CoMoS2Se2 (space group Cm, monoclinic) by rev-vdW-DF2 => near-Fermi-level density of states (DOS, window half-width ≈ 0.2 eV) 0.692 states/eV per atom
Ta2CrC3 (space group Immm, orthorhombic) by PBE => near-Fermi-level density of states (DOS, window half-width ≈ 0.2 eV) 0.260 states/eV per atom, electron spin polarization in an energy window around E_F 0.75 %, largest single-site spin moment (m_max) 2.442 μ_B
FeMnB8 (space group P2/m, monoclinic) by WC => near-Fermi-level density of states (DOS, window half-width ≈ 0.2 eV) 0.196 states/eV per atom, electron spin polarization in an energy window around E_F -8.60 %, largest single-site spin moment (m_max) 0.557 μ_B
MgCoO2 (space group R-3m) by PBEsol => near-Fermi-level density of states (DOS, window half-width ≈ 0.2 eV) 0.685 states/eV per atom, average band velocity magnitude at E_F 1.243 10⁵ m/s, electron spin polarization in an energy window around E_F -100 %, largest single-site spin moment (m_max) 2.557 μ_B
Ta2WMo2 (space group I4mm), +1.5% biaxial strain in the (001) plane, other dimensions held by PBE => near-Fermi-level density of states (DOS, window half-width ≈ 0.2 eV) 0.523 states/eV per atom, energy relative to the unstrained structure 12.96 meV atom⁻¹, average in-plane stress (tensile positive) 8.000 GPa
GeSiCSn (space group Pm, monoclinic), (010) in-plane biaxial strain of -1% by LAK => near-Fermi-level density of states (DOS, window half-width ≈ 0.2 eV) 0.286 states/eV per atom
ErYInCd (space group F-43m, cubic), fixed ErYHgCd cell by PBEsol => near-Fermi-level density of states (DOS, window half-width ≈ 0.2 eV) 1.984 states/eV per atom, average band velocity magnitude at E_F 1.329 10⁵ m/s, electron spin polarization in an energy window around E_F -63.86 %, largest single-site spin moment (m_max) 2.441 μ_B
α-titanium (space group P63/mmc, hexagonal), (0001) plane strained biaxially by +2.4%, remaining dimensions unchanged by PBE => near-Fermi-level density of states (DOS, window half-width ≈ 0.2 eV) 1.131 states/eV per atom, energy relative to the unstrained structure 11.09 meV atom⁻¹, average in-plane stress (tensile positive) 5.724 GPa
TiHfNbN3 (space group P3m1, trigonal), fixed TiTaNbN3 cell by BLYP => near-Fermi-level density of states (DOS, window half-width ≈ 0.2 eV) 0.385 states/eV per atom
SrAl4 (space group I4/mmm, tetragonal) by PW91 => near-Fermi-level density of states (DOS, window half-width ≈ 0.2 eV) 0.252 states/eV per atom
Mn3Ge (space group P63/mmc, hexagonal) by LDA (VWN) (remark: doubtful) => near-Fermi-level density of states (DOS, window half-width ≈ 0.2 eV) 1.280 states/eV per atom, electron spin polarization in an energy window around E_F 46.80 %
CSi3 (space group P3m1, trigonal), (0001) in-plane biaxial strain of +0.5% by r2SCAN+rVV10 => near-Fermi-level density of states (DOS, window half-width ≈ 0.2 eV) 0.144 states/eV per atom
Sr2NbTiO6 (space group P4/mmm, tetragonal) by PBEsol => near-Fermi-level density of states (DOS, window half-width ≈ 0.2 eV) 0.199 states/eV per atom
In4NP2As (space group Amm2, orthorhombic), at p = 8 GPa by revTPSS => near-Fermi-level density of states (DOS, window half-width ≈ 0.2 eV) 0.105 states/eV per atom
La2CoSnO6 (space group Fm-3m, cubic) by r2SCAN => near-Fermi-level density of states (DOS, window half-width ≈ 0.2 eV) 0.602 states/eV per atom, electron spin polarization in an energy window around E_F -100 %, largest single-site spin moment (m_max) 2.540 μ_B
Ag3Cu3Sn2 (space group Pm, monoclinic), +2% uniaxial strain parallel to [100] by PBEsol (remark: doubtful: the k-mesh, or the interpolation on it, may be too coarse) => near-Fermi-level density of states (DOS, window half-width ≈ 0.2 eV) 0.267 states/eV per atom
CuSn3O4 (space group P4/mmm, tetragonal) by rev-vdW-DF2 => near-Fermi-level density of states (DOS, window half-width ≈ 0.2 eV) 0.461 states/eV per atom, electron spin polarization in an energy window around E_F -17.81 %, largest single-site spin moment (m_max) 0.224 μ_B
CuSnO2 (space group P4/nmm, tetragonal), fixed CdSnO2 cell by rev-vdW-DF2 => near-Fermi-level density of states (DOS, window half-width ≈ 0.2 eV) 0.545 states/eV per atom
ordered YRe2Si0.5Ge0.5C (space group Amm2, orthorhombic), (001) in-plane biaxial strain of +2.4% by PBE => near-Fermi-level density of states (DOS, window half-width ≈ 0.2 eV) 0.524 states/eV per atom, energy relative to the unstrained structure 15.95 meV atom⁻¹, average in-plane stress (tensile positive) 6.777 GPa
CdSnAs2 (cadmium tin arsenide) (space group R3m, rhombohedral) by PBE => near-Fermi-level density of states (DOS, window half-width ≈ 0.2 eV) 0.180 states/eV per atom, average band velocity magnitude at E_F 3.901 10⁵ m/s
TiPt2Se6 (space group P-3m1) by PBE+D3(BJ) => near-Fermi-level density of states (DOS, window half-width ≈ 0.2 eV) 0.278 states/eV per atom
RhCo (space group R-3m, rhombohedral) by vdW-DF-cx => near-Fermi-level density of states (DOS, window half-width ≈ 0.2 eV) 1.601 states/eV per atom, average band velocity magnitude at E_F 3.514 10⁵ m/s, electron spin polarization in an energy window around E_F -10.80 %, largest single-site spin moment (m_max) 1.636 μ_B
Hf2ZrMoN4 (space group P4mm, tetragonal) by PBE => near-Fermi-level density of states (DOS, window half-width ≈ 0.2 eV) 0.479 states/eV per atom
K3Sr (space group Pm-3m, cubic) by SCAN => near-Fermi-level density of states (DOS, window half-width ≈ 0.2 eV) 1.001 states/eV per atom, average band velocity magnitude at E_F 5.680 10⁵ m/s
Ba2CuTe3 (space group P-6, hexagonal) by PW91 => near-Fermi-level density of states (DOS, window half-width ≈ 0.2 eV) 0.939 states/eV per atom
Zr2TiMoN4 (space group I-4m2, tetragonal) by r2SCAN => near-Fermi-level density of states (DOS, window half-width ≈ 0.2 eV) 0.552 states/eV per atom
HfTa2N3 (space group P-3m1, trigonal) by WC => near-Fermi-level density of states (DOS, window half-width ≈ 0.2 eV) 0.367 states/eV per atom
TaPtSe4 (space group C2/m, monoclinic), at p = 3 GPa by LDA => near-Fermi-level density of states (DOS, window half-width ≈ 0.2 eV) 0.572 states/eV per atom
NbO (space group Pm-3m), +2% biaxial strain in the (001) plane, other dimensions held by r2SCAN => near-Fermi-level density of states (DOS, window half-width ≈ 0.2 eV) 0.352 states/eV per atom, energy relative to the unstrained structure 19.45 meV atom⁻¹, average in-plane stress (tensile positive) 11.84 GPa
WS3 (tungsten trisulphide) (space group Pm-3m, cubic) by PBE => near-Fermi-level density of states (DOS, window half-width ≈ 0.2 eV) 0.651 states/eV per atom
Ge2SbGaTe5 (space group P3m1, trigonal) by LDA => near-Fermi-level density of states (DOS, window half-width ≈ 0.2 eV) 0.340 states/eV per atom
TiTaSiGe (space group Pmm2, orthorhombic), +2% uniaxial strain parallel to [010] by r2SCAN => near-Fermi-level density of states (DOS, window half-width ≈ 0.2 eV) 0.472 states/eV per atom, energy relative to the unstrained structure 1.578 meV atom⁻¹, σ (uniaxial, tension positive) 2.108 GPa